Calculated properties

Compound & Space group & Case & Method & Remark & Result \\
\hline
single Ru interstitial in amorphous SiOₓ, x = 1.5 & - & energetically preferred site of each cell, arithmetic mean over cells & DFT (r2SCAN) & not checked against measurements; the glass is a bond-switching model; inside a band & double donor level (2+/+) above E$_v$ -0.37 eV \\
alpha-quartz SiO$_2$ & - & F–F defect pair (FO–FO), charge -1, spin 1/2, about C1 symmetry, nucleus: Si with 4 O at 1.58 to 1.63 Å, 3.14 Å from the atom with the most spin & hybrid DFT (HSE06) & this charge is never the stable one; the isotropic part lacks core polarization & ²⁹Si principal hyperfine coupling constant (smallest in magnitude) -26.8 MHz; intermediate-magnitude principal value of the ²⁹Si hyperfine tensor -27.0 MHz; silicon-29 hyperfine interaction along the principal axis of strongest coupling -32.2 MHz \\
bare Ir(111) surface & - & F atom (in F5Mo; bonded to Mo, and to Ir of the surface; one of 2 alike) of the adsorbed product of the step MoF6 → MoF5* + F*, 0.98 nm⁻² coverage & r2SCAN ΔSCF on r2SCAN+rVV10 geometries & not checked against measurements; the product may have lower forms & ΔBE(F 1s) vs. F bonded to Mo in MoF$_6$(g) (adsorbate-free surface work function Φ added) -4.58 eV; F 1s BE shift, initial-state part (adsorbate-free surface WF added, reference: F bonded to Mo in gas-phase MoF$_6$) -1.71 eV; final-state relaxation contribution to the F 1s chemical shift from fluorine bonded to molybdenum in the free MoF$_6$ molecule, vacuum-referenced by adding the adsorbate-free surface's work function -2.87 eV \\
Ti$_3$AlC(001)/a-HfO$_2$/Ti$_3$AlC(001) stack & - & Ti atom (bonded to 2 C at 2.08 Å and 3 Al at 2.82 to 3.12 Å; 2.2 Å into the electrode from the electrode's outer plane) in a stack & LAK ΔSCF on r2SCAN geometries & atoms' shifts narrowly missed their lab check; one small model of the interface; the stack's own moments are left out & Ti 2p3/2 core-level binding energy referenced to E$_F$ and calibrated against one experimental peak 453.97 eV; Ti 2p core-level shift relative to the mean binding energy inside the electrode -0.20 eV \\
monoanion [SbF(OH)$_5$]⁻ in water solution & - & singlet octahedral complex & ωB97M-V/SMD//B3LYP-D4 with no outer waters & - & Wiberg bond order of the Sb–F bond 0.43; lowest Wiberg index between antimony and a hydroxo ligand 0.57; Sb–OH Wiberg bond order (highest value) 0.59 \\
a bilayer of α-In2Se3 (fourfold side up) on α-In2Se3 (fourfold side down) in AbBcA BaCcB stacking & - & under a vertical pressure of 2 GPa, sites lettered from the bottom, anions in capitals & rev-vdW-DF2 & not checked against measurements; a layer's own planes slip at some shifts, so it may keep its form only by symmetry & VBM relative to the vacuum level above -5.061 eV; conduction band edge E$_c$ relative to the vacuum level on the upper side -4.743 eV \\
the gas-phase dissociative ionization e⁻ + HfF4(NMe3) → HfF3(NMe3) + F⁺ + 2 e⁻ & - & - & r2SCAN-D4//ωB97X-D3(BJ) & not checked against measurements & 0 K thermochemical limit for the reaction 24.53 eV \\
near-interface Ga vacancy with 2 added H in an amorphous HfO$_2$/amorphous InGa$_3$Zn$_2$O$_8$ stack & - & z = 3.0 Å into amorphous InGa$_3$Zn$_2$O$_8$, with z = 0 at interface 1 & hybrid DFT (HSE06) & one site in one model; includes a wider rearrangement of the stack; the passivant doesn't stay bonded at the defect; an unsure charge correction; not checked against measurements & binding energy, positive = bound, referenced to 2 separate H interstitial atoms 4.9 Å into the amorphous InGa$_3$Zn$_2$O$_8$, at E$_F$ = E$_{mid}$(a-InGa$_3$Zn$_2$O$_8$) 0.10 eV \\
Sc+Nb co-substituted HfO$_2$ with the tetragonal P42/nmc structure (cation-site fractions: 12.5% Sc, 12.5% Nb) & - & unstressed, disorder represented by a single Hf$_{24}$Sc$_4$Nb$_4$O$_{64}$ quasirandom cell & DFT (r2SCAN) & not checked against measurements; the tetragonal cell is distorted, and is tetragonal only on average & tr(ε$_∞$)/3 4.88 \\
gaseous Al(OSi(NH2)3)(CH3)2 & - & - & ωB97X-D3(BJ) & - & molecular dipole moment 4.28 D \\
pristine GaN (10$\bar{1}$0) facet & - & Cl atom (bonded to Ga of the surface) of the adsorbed product of the step MoO2Cl2 → MoO2Cl* + Cl*, 1.01 nm⁻² coverage & PBEsol ΔSCF on r2SCAN+rVV10 geometries & not checked against measurements; the product may have lower forms & chemical shift ΔE$_b$ of the chlorine 2p3/2 binding energy relative to chlorine bonded to molybdenum in MoO$_2$Cl$_2$ vapour -3.42 eV \\
La$_5$RuPb$_3$ & P6$_3$/mcm & geometry optimized at the r²SCAN level & LAK & - & specific Sharvin conductance, (0001) plane 0.294 ×10¹⁵ S/m²; specific Sharvin conductance, (10$\bar{1}$0) plane 0.131 ×10¹⁵ S/m²; specific Sharvin conductance, (11$\bar{2}$0) plane 0.132 ×10¹⁵ S/m²; specific Sharvin conductance, (10$\bar{1}$1) plane 0.237 ×10¹⁵ S/m² \\
amorphous InGaZnO4 of low density (5.24 g/cm³) & - & O atom (bonded to 2 In and 1 Ga at 1.85 to 2.06 Å), defect-free, quenched sample 2 & r2SCAN with semicore states & such values missed their lab check; a learned potential made the glass & ¹⁷O quadrupole coupling C_Q (eQV_zz/h) 5.13 MHz \\
molecular O$_2$ trapped interstitially in an amorphous In/Ga/Zn oxide, In:Ga:Zn = 10:1:1 & - & at a site beside a void where it rests at charge 0 as a triplet O2 molecule, with O bonded to In at 2.54 Å, and O bonded to Zn at 2.39 Å & HSE06 (relaxed in HSE06) & a learned potential made the glass; not checked against measurements, and a related check on crystals missed; one site in one model; the glass itself moved as HSE06 relaxed it & double acceptor level (-/2-) below E$_c$ 0.22 eV \\
MoI* on the Si-terminated hexagonal MoSi$_2$(10$\bar{1}$1) surface & - & - & RPBE//rev-vdW-DF2 & the same calculation in rev-vdW-DF2 missed its lab check & energy of formation from Mo(s), HI(g) and H$_2$(g) -0.98 eV \\
otherwise H-terminated Si(001)-2×1 & - & band of the umbrella of SiH3 bonded to Si (mixed with the umbrella of SiH3 bonded to Ge; one mode per cell) at the reacting site after the step Si2H6(g) → SiH3* + SiH3* (at neighbouring atoms of two dimers in one row (bare Si and bare Ge)), in-plane cell area of 2.4 nm² & r2SCAN+rVV10 & the product may have lower forms & harmonic vibrational frequency 868 cm⁻¹; harmonic wavenumber with deuterium substituted for hydrogen 643 cm⁻¹ \\
(0001) surface of β-Si$_3$N$_4$ with NH$_2$ and NH coverages of 6.0 and 6.0 nm⁻² & - & Hf atom (bonded to 4 I, and to N of the surface) of intact adsorbed HfI4, 0.67 nm⁻² coverage & HSE06 ΔSCF on r2SCAN+rVV10 geometries & its lab check passed, but had no case like this; its calibration, in a metal, may not carry over; less sure, as electrons probably drifted into a level that the hole pulls down; less sure for a transition metal in a compound & binding energy E$_b$ of the hafnium 4f7/2 level with respect to the vacuum level of the surface without adsorbates (calibrated to one measured line) 21.22 eV \\
amorphous Al$_2$O$_3$ with 7.2×10¹⁴ OH/cm² & - & reaction ethanedithiol → C2H5S2* + H* (by S-H scission; ethanedithiol = 1,2-ethanedithiol), A = 1.11 nm² per cell & r2SCAN+rVV10 & one patch of a glass that a learned potential made; the slab has a lower form & atoms-in-molecules (AIM) charge of the reacting Al atom at the transition state 2.58 e; atoms-in-molecules (AIM) charge of the reacting O atom at the transition state -1.59 e; atoms-in-molecules (AIM) charge of the reacting S atom at the transition state -0.58 e; atoms-in-molecules (AIM) charge of the reacting H atom at the transition state 0.45 e \\
bare Pt(111) & - & one impact of a neutral 6.8 eV Xe atom, incident at 30° from the normal, on a line that passes 0.61 Å from Pt at the top and 0.42 Å from Pt 2.3 Å below the top, slab at 0 K, depths below the host's highest atom, negative above it & r2SCAN molecular dynamics & one trajectory, not a mean & E$_k$(slab) after 346.2 fs 2.20 eV \\
YAl$_3$N$_4$ & Cm & substitutional Ti on the Y site (TiY), alloy with ordered site occupancies, growth conditions best suited to forming the defect, μ_Ti − μ_Ti(elemental) = -1.06 eV, μ_Y − μ_Y(elemental) = -1.08 eV & r2SCAN with HSE06 band edges + a polaron self-interaction correction & the host itself is unstable; the chemical potentials are unsure; not checked against measurements & defect formation energy at the valence band maximum (q = 0) -0.90 eV \\
the reaction Ti(N(CH3)2)2(Cp)* → Ti(N(CH3)2)(Cp)* + N(CH3)2* on N/Ti-terminated TiN(100) & - & - & rev-vdW-DF2 & - & breaking Ti-N bond distance at the TS 3.61 Å; imaginary frequency of the transition state (magnitude, rigid slab) 151 cm⁻¹; Bader charge on the adsorbate in the transition state (net) -0.40 e; zero-point energy correction to the forward activation energy -0.08 eV \\
amorphous In-Ga-Zn oxide (In:Ga:Zn = 5:1:3) & - & In atom (bonded to 5 O; to 6 O without the defect; 2.47 Å from the defect) at an O vacancy (charge +2; the missing O was bonded to 3 In and 1 Zn; nearest metals Zn at 2.1 Å, In at 2.5 Å, In at 2.8 Å, In at 2.9 Å and Zn at 3.2 Å) & DFT (r2SCAN) & such values missed their lab check, which had only other elements; a learned potential made the glass; includes a lasting rearrangement of the glass & ¹¹⁵In quadrupole coupling C_Q (eQV_zz/h) 215 MHz; EFG asymmetry parameter η 0.57 \\
AlN in the zinc blende structure with titanium occupying 4.17% of the cation sites and carbon 4.17% of the anion sites & - & unstressed, disorder represented by a single Al$_{46}$Ti$_2$C$_2$N$_{46}$ quasirandom cell & r2SCAN+rVV10 & - & effective coordination number of N 4.0; d$_{mean}$(N), bond length 1.896 Å \\
freestanding (111)-oriented HfO$_2$ thin film 5 cation layers thick, cut from the ferroelectric orthorhombic Pca2_1 phase & - & polar axis ∥ c, double-sided H$_2$O adsorption at 6 per 45 Å² per face & r2SCAN+rVV10 & not checked against measurements & mean net charge from Bader analysis of H$_2$O with 1 cation neighbour on the polarisation's positive face -0.02 e \\